Simulation summary

## As2Ca3MgN2Zn2 (space group Pm)
DFT-r2SCAN results
calculated band gap: 0.89 eV

## Ta8W (space group I4/mmm)
PET-MAD-S 1.6 (machine-learned potential) results
volume: 17.8 A^3/atom

## Fe2O9RuSr3 (space group P-3m1), +1% isotropic strain within the (11-20) plane
DFT-PBEsol results
electronic DOS in a window of about ±0.4 eV centered on the Fermi energy: 0.392 states/eV per atom
spin polarization ratio near the Fermi energy: 24.55 %
maximum spin magnetic moment on a single atom: 2.809 μ_B
energy difference ΔE with respect to the unstrained lattice: 2.069 meV/atom
mean in-plane stress (negative in compression): 3.077 GPa

## Ga2In3N2Sb3 (space group C2)
DFT-PBEsol results
volume: 23.1 A^3/atom